(101̄0) CdI2-type palladium ditelluride surface, slab thickness = 14.0 Å by optB88-vdW (remark: doubtful: it includes the strain energy of another functional's geometry) => surface energy σ 0.53 J/m²
(112̄0) HgZnS₂ surface (space group P3m1), slab thickness = 5.9 Å by PET-MAD-S 1.6 (machine-learned potential) => surface energy σ 0.31 J/m²
(101) TlSe-type InTlTe₂ surface, slab thickness = 5.4 Å by optB88-vdW (remark: doubtful: it includes the strain energy of another functional's geometry) => surface energy σ 0.00 J/m²
Ge5Si2C (space group P3m1), (11-20) surface, 9.4 Å film by DFT-LDA => surface energy σ 0.95 J/m²
(0001) hcp nickel surface (space group P6₃/mmc), slab thickness = 10.0 Å by EAM (force field) => surface energy σ 1.75 J/m²; vs observed: Ni (Fm-3m): mean surface energy = 2.28 J/m² (solid-vapor surface)
(100) Zn₃Ge surface (space group I4/mmm), slab thickness = 8.1 Å by PET-OMat-S (machine-learned potential) => surface energy σ 0.43 J/m²
Cd3SSe2 (space group P-3m1), (11-20) surface, 7.9 Å film by GGA-PBEsol => surface energy σ 0.54 J/m²
Cd2ZnS2Se (space group P3m1), (11-20) surface, 8.3 Å film by GGA-PBE => surface energy σ 0.25 J/m²
WGeSi (space group I4mm), (100) surface, 8.1 Å film by DFT-LDA (remark: doubtful: it includes the strain energy of another functional's geometry) => surface energy σ 2.64 J/m²
(112̄0) GaAl₄P₂Sb₃ surface (space group R3m), slab thickness = 8.3 Å by GGA-PBEsol => surface energy σ 0.58 J/m²
(101̄0) TaCr₂ surface (space group P6₃/mmc), slab thickness = 12.6 Å by PET-OMAD-S (machine-learned potential) => surface energy σ 3.22 J/m²
(001) HZO surface (space group P2₁/c), slab thickness = 10.7 Å by r²SCAN (remark: doubtful: it includes the strain energy of another functional's geometry) => surface energy σ 1.58 J/m²
wurtzite ZnSe (space group P63mc), (10-10) surface, 3.5 Å film by GGA-PBEsol (remark: doubtful: it includes the strain energy of another functional's geometry) => surface energy σ 0.39 J/m²; vs observed: ZnSe (F-43m): surface energy = 0.6 J/m² ((110) face, fracture energy, fracture experiments)
(110) zinc-blende aluminium phosphide surface (space group F4̄3m), slab thickness = 3.9 Å by r²SCAN => surface energy σ 0.83 J/m²
(101̄0) hexagonal InGaO₃ surface, slab thickness = 11.4 Å by DFT-LDA => surface energy σ 1.23 J/m²
(112̄0) ZrSiC₂ surface (space group R3m), slab thickness = 6.6 Å by GGA-PBEsol => surface energy σ 1.54 J/m²
(112̄0) TiSiC₂ surface (space group P6₃mc), slab thickness = 8.0 Å by optB88-vdW (remark: doubtful: it includes the strain energy of another functional's geometry) => surface energy σ 2.03 J/m²
ScInN2 (space group C2/m), (010) surface, 4.8 Å film by DFT-LDA => surface energy σ 2.58 J/m²
(100) alpha-cristobalite silicon dioxide surface (space group P4₁2₁2), slab thickness = 4.9 Å by GGA-PBE => surface energy σ 0.62 J/m²; vs observed: SiO2 (amorphous): mean surface energy = 0.27 J/m² (surface enthalpy)
W (space group Im-3m), (111) surface, 4.6 Å film by GGA-PBEsol => surface energy σ 3.87 J/m²; vs observed: W (Im-3m): mean surface energy = 2.8 J/m² (crystal-vapor)
(100) LaNiBN surface (space group P4/nmm), slab thickness = 7.5 Å by r²SCAN (remark: doubtful: it includes the strain energy of another functional's geometry) => surface energy σ 1.66 J/m²
Zn3S2Se (space group Imm2), (100) surface, 3.9 Å film by PBE+D4 (remark: doubtful: it includes the strain energy of another functional's geometry) => surface energy σ 0.51 J/m²
SnS2 (space group Fd-3m), (001) surface, 13.2 Å film by GGA-PBE => surface energy σ 0.30 J/m²
HfSiC2 (space group R3m), (11-20) surface, 9.8 Å film by GGA-PBE (remark: doubtful: it includes the strain energy of another functional's geometry) => surface energy σ 1.37 J/m²